Computed values

compound  case  functional  remark  log10 uptake rate on Cu(111) minus log10 uptake rate on SiOCH at 250 °C  log10 uptake rate on Cu(111) minus log10 uptake rate on SiOCH at 350 °C
bare Cu(111) surface versus a methylated amorphous SiO₂ surface used to model SiOCH, with 2.8 Si-CH₃ and 1.4 OH per nm²  initial uptake of (2,4-dimethylpentadienyl)(ethylcyclopentadienyl)ruthenium after the inhibitor (dimethylamino)trimethylsilane (100 Pa; a layer with a one-molecule gap in each cell wherever it stays, which leaves SiOCH with none), precursor pressure of 10 Pa  transition-state theory on rev-vdW-DF2//r2SCAN+rVV10 (no better than guessing on published processes)  this method missed its lab check on sticking probabilities; first steps on ideal surfaces, not a film's selectivity; one patch of a glass that a learned potential made; the slab may have a lower form; this approach missed its lab check on selectivity; uptake on Cu(111) may be too high; uptake on SiOCH may be too low  3.9  3.1